reduced-density amorphous InGaZnO4 (ρ = 5.24 g cm⁻³), In atom (with a share of the trapped electrons; neighbours O at 2.12, 2.27 and 2.35 Å; nearest metal Zn at 3.06 Å; 4.08 Å from the defect) at interstitial H (charge -1; as a hydroxyl; nearest metals Ga at 2.4 Å, Zn at 2.8 Å, In at 2.9 Å, Ga at 3.0 Å and Ga at 3.2 Å); HSE06 ΔSCF on r²SCAN geometries (remark: not checked against measurements; a learned potential made the glass; it may ionize in a larger cell; metals trap two of the electrons, and in HSE06 such forms are almost never as stable as charge +1; includes a lasting rearrangement of the glass; without the cell's charged background, about 0.2 eV higher per unit of positive charge); In 3d core-level binding energy shift relative to the In average in the defect-free film: -1.03 eV
In2O3 (amorphous), In atom (with a share of the trapped electrons; neighbours O at 2.06, 2.06 and 2.09 Å; nearest metal In at 3.23 Å; 2.96 Å from the defect) at interstitial H (charge -1; as a hydroxyl; nearest metals In at 2.6 Å, In at 2.6 Å, In at 2.8 Å, In at 2.9 Å and In at 3.0 Å); r²SCAN ΔSCF (remark: not checked against measurements; a learned potential made the glass; it may ionize in a larger cell; metals trap two of the electrons, and in HSE06 such forms are almost never as stable as charge +1; includes a lasting rearrangement of the glass; without the cell's charged background, about 0.2 eV higher per unit of positive charge); In 3d core-level binding energy shift relative to the In average in the defect-free film: -0.74 eV
a-In–Ga–Zn–O with cation ratio In:Ga:Zn = 5:1:3, In atom (with a share of the trapped electrons; neighbours O at 2.22, 2.27, 2.29, 2.31 and 2.31 Å; nearest metal Zn at 2.68 Å; 4.77 Å from the defect) at interstitial H (charge -1; as a hydroxyl; nearest metals Zn at 2.4 Å, Zn at 2.4 Å, In at 2.7 Å, In at 2.7 Å and Ga at 2.7 Å); r²SCAN ΔSCF (remark: not checked against measurements; a learned potential made the glass; it may ionize in a larger cell; metals trap two of the electrons, and in HSE06 such forms are almost never as stable as charge +1; without the cell's charged background, about 0.2 eV higher per unit of positive charge); In 3d core-level binding energy shift relative to the In average in the defect-free film: -0.43 eV
a-In–Ga–Zn–O with cation ratio In:Ga:Zn = 2:1:1, In atom (with a share of the trapped electrons; neighbours O at 2.09, 2.13, 2.21 and 2.22 Å; nearest metal In at 2.84 Å; 2.54 Å from the defect) at interstitial H (charge -1; as a hydroxyl; nearest metals Ga at 2.4 Å, In at 2.5 Å, In at 2.6 Å, Zn at 2.7 Å and In at 3.0 Å); r²SCAN ΔSCF (remark: not checked against measurements; a learned potential made the glass; it may ionize in a larger cell; metals trap two of the electrons, and in HSE06 such forms are almost never as stable as charge +1; without the cell's charged background, about 0.2 eV higher per unit of positive charge); In 3d core-level binding energy shift relative to the In average in the defect-free film: -0.12 eV